1. Ga2AlAs2Sb (Imm2, orthorhombic), uniaxial strain ε = -0.75% along [100]: PET-OMAD-S (machine-learned potential) strain energy 0.363 meV per atom, σ_uniaxial (tensile > 0) -0.657 GPa
2. B2 AuZn: PBE DOS near E_F (about ±0.2 eV) 0.239 states/eV per atom, average v_F 14.82 10⁵ m/s